Simulation summary

| Formula | Space group | System | Functional | min. optical phonon freq. at Γ (imag. as negative) [cm-1] |
|---|---|---|---|---|
| CrS2 | P-3m1 | - | rVV10 | 176.8 |
| rhombohedral MoS2 | - | at 2 GPa | LDA | 299.3 |
| Ga3PNSb | Imm2 | - | PET-OMat-S (machine-learned potential) | 66.20 |
| rock-salt NaBr | - | +2.4% biaxial strain in the (001) plane, other dimensions held | PET-OMat-S+D3(BJ) (machine-learned potential) | 120.7 |